DFT results

Within PET-OMat-S (machine-learned potential), the (101̄0) GaIn₂As₂Sb surface (#164) (3.4 Å thick film) is found to have a surface energy σ of 0.51 J/m^2.
Within DFT (PBEsol), the (112̄0) Ni₂Co₂Fe surface (#160) (7.4 Å thick film) is found to have an average DOS within approximately ±0.2 eV of the Fermi level of 1.278 states/eV per atom, a near-E_F spin polarization of -70.84 % and a highest spin moment of any atom of 2.920 μ_B.
Within HSE06 hybrid DFT, the (100) surface of BeHgS2 (Pna21) (6.4 Å film) is found to have an average nearest-neighbor distance ⟨d_NN⟩ of 2.138 angstrom, an extent of the slab's atomic coordinates along the surface normal of 4.855 angstrom and a smallest interatomic separation of 1.995 angstrom.
the (110) BiPdYb surface (#216) (11.7 Å thick film) was studied in MACE-MPA-0 (machine-learned potential), where its surface energy σ equals 0.82 J/m^2.
A V_N⁰ center (next to 1 Cu) in CuLa₃N₃ (#123) (supercell size: 28 atoms) was studied in DFT (PBEsol), where its average DOS within approximately ±0.4 eV of the Fermi level equals 0.289 states/eV per atom.
Ru₈SiGe₇ (#146) was studied in DFT (PBEsol), where its transverse elastic wave velocity in the polycrystal equals 3.020 km/s and its θ_D^el equals 417.4 K.
A V_In⁰ center (13-fold site) in In₂Ag₃AuNi₆ (#156) (supercell size: 36 atoms) was studied in r2SCAN meta-GGA, where its average outward relaxation of the first-neighbor shell around the defect equals -0.049 angstrom and its maximum host-atom displacement equals 0.260 angstrom.
Within r2SCAN meta-GGA, Au3In5Sb (Imm2) is found to have a lattice parameter along the a axis of 4.665 angstrom, a length of lattice vector b of 14.04 angstrom, a length of lattice vector c of 6.646 angstrom, a density of 9.819 g/cm^3, an average nearest-neighbor distance ⟨d_NN⟩ of 2.838 angstrom and a smallest interatomic separation of 2.813 angstrom.
Ir substituting for Mg in MgO2 (Pa-3) (1 in 8) was studied in BEEF-vdW, where its net magnetic moment of the simulation cell (spin only) equals 0.999 μ_B and its highest spin moment of any atom equals 0.084 μ_B.
Within HSE06 hybrid DFT, the (010) Cu₂SiS₂Se surface (#44) (11.0 Å thick film) is found to have a calculated bandgap energy of 1.47 eV.
Y3CuGa2Al3 (P-62m) was studied in r²SCAN+rVV10, where its calculated bandgap energy equals 0.00 eV.
Within r2SCAN meta-GGA, TaNb3Ru5Co (Cm) is found to have a density of 11.31 g/cm^3, an average nearest-neighbor distance ⟨d_NN⟩ of 2.607 angstrom, a lattice parameter along the a axis of 14.23 angstrom, a length of lattice vector b of 4.199 angstrom, a length of lattice vector c of 5.364 angstrom and a lattice angle β of the conventional cell of 110.2 deg.
A Zn_Au center (next to 1 Au, 1 In and 6 Sn) in Sn₃InAu₂ (#187) (sublattice concentration 1/12) was studied in r2SCAN meta-GGA, where its lattice parameter along the a axis equals 4.383 angstrom, its length of lattice vector c equals 17.95 angstrom, its average distance from the impurity site to the 8 nearest atoms equals 2.837 angstrom and its ΔV_atom/V_atom equals -0.402 %.
Within r2SCAN meta-GGA, the (001) hafnium(IV) nitride surface (#12) (16.2 Å thick film) is found to have an electron affinity (EA) of 4.01 eV.
Within PET-MAD-S 1.6+D3(BJ) (machine-learned potential), a sheet of 3R-WS2 (R3m) (3 layers) is found to have a cleavage energy E_cl of 0.55 J/m^2.
Within DFT (PBEsol), the (311) L12 Pd₃Fe surface (#221) (5.8 Å thick film) is found to have a surface energy σ of 2.07 J/m^2.